Calculations on an O atom (bonded to 1 In, 1 Ga and 1 Zn at 1.84 to 2.07 Å) in reduced-density amorphous InGaZnO4 (ρ = 5.24 g cm⁻³) (defect-free quenched configuration #8) with HSE06 on r2SCAN geometries (remark: such values missed their lab check; a learned potential made the glass) yield a ¹⁷O quadrupolar coupling constant C_Q of 4.90 MHz.